First-principles data

[DFT (r2SCAN)] Ti₅In₄, (110) slab, ca. 7 Å thick, outermost indium exchanged for tin: workfunction = 4.34 eV
[r²SCAN+rVV10] FeAl(010) (Imma, No. 74), 8.0 Å thick: workfunction = 4.69 eV
[hybrid DFT (HSE06)] Pd₂Au₈Al(100) (C2/m, No. 12), 6.9 Å thick (remark: doubtful: it includes the strain energy of another functional's geometry): γ_surf = 1.20 J m-2
[MACE-MPA-0 (machine-learned potential)] Ni₂SnSb(112̄0) (P6̄m2, No. 187), 5.9 Å thick: γ_surf = 1.06 J m-2
[DFT (r2SCAN)] Ca2AuGa (P4/mmm): bulk modulus B_0 = 48 GPa
[DFT (PBEsol)] six-layer hexagonal BaRuO₃, point defect Lu_Ba (site 2 of 2), sublattice concentration 1/6: near-Fermi-level density of states (DOS, window half-width ≈ 0.4 eV) = 0.655 states/eV per atom
[hybrid DFT (HSE06)] BaRuZnP(100) (P4/nmm, No. 129), 7.9 Å thick (remark: doubtful: it includes the strain energy of another functional's geometry): γ_surf = 0.84 J m-2
[DFT-LDA] SnGe₃Si (R3m, No. 160), point defect Sb_Sn (site 1 of 2), sublattice concentration 1/6: near-Fermi-level density of states (DOS, window half-width ≈ 0.4 eV) = 0.201 states/eV per atom